crystal & method & average phonon linewidth-to-frequency ratio at 600 K from the Boltzmann transport equation with r2SCAN [%] \\
\hline
monoclinic SrCrO4 & Boltzmann equation in r2SCAN & 9.63 \\